Calculations on H₂ adsorbed on Ru(0001) with a precoverage of 2.9 CH₂CHCH₂ nm⁻² (cell cross-section 1.02 nm^2) with rev-vdW-DF2 (remark: this method missed its lab check on clean surfaces; it may split as it lands) yield a shift in adsorption energy vs. the clean surface (positive if weaker) of 0.10 eV.
Calculations on CH2 adsorbed on Mo(110) precovered with 2.3 acac per nm² (1.75 nm² cell, acac: acetylacetonate) with rev-vdW-DF2 (remark: this method missed its lab check on clean surfaces; the layer rearranges into a lower form than its reference; the clean surface's cell may differ in width) yield a shift in adsorption energy vs. the clean surface (positive if weaker) of 0.21 eV.
Calculations on Ir(CH2CHCH2)3 adsorbed on Ir(211) precovered with 7.7 O per nm² (1.82 nm² cell) with RPBE//rev-vdW-DF2 (remark: the same calculation in rev-vdW-DF2 missed its lab check on clean surfaces; it binds differently on the clean surface) yield a shift in adsorption energy vs. the clean surface (positive if weaker) of 2.76 eV.
Calculations on Rh(MeCp)(chd) adsorbed on Rh(211) precovered with 7.9 NH per nm² (1.78 nm² cell, chd: 1,3-cyclohexadiene) with RPBE//rev-vdW-DF2 (remark: the same calculation in rev-vdW-DF2 missed its lab check on clean surfaces; an adsorbate's ring lies on the surface, and has nearly left its metal; it binds differently on the clean surface) yield a shift in adsorption energy vs. the clean surface (positive if weaker) of 0.46 eV.
With RPBE//rev-vdW-DF2, we obtain for Si₂H₆ on the Si-terminated CoSi₂(111) surface bearing 1.3 N,N′-diisopropylacetamidinate ligands per nm² (1.49 nm² cell, iPr-amd: N,N'-diisopropylacetamidinate) (remark: the same calculation in rev-vdW-DF2 missed its lab check on clean surfaces; the clean surface's cell may differ in width) a shift in adsorption energy vs. the clean surface (positive if weaker) of -0.02 eV.